First-principles data

DFT (r2SCAN) run on Sr32RhSn16 (space group #107) finished: theoretical E_gap = 0.2 eV
hybrid DFT (HSE06) run on MgSeO3 (space group #62) finished: theoretical E_gap = 5.6 eV
hybrid DFT (HSE06) run on GeS2 (space group Fdd2) finished: theoretical E_gap = 3.5 eV [observed: GeS2 (amorphous): optical gap 3.07 eV (298 K, Tauc gap)]
hybrid DFT (HSE06) run on Ba12Zr9Mo2O36 (space group P-3m1) finished: theoretical E_gap = 3.6 eV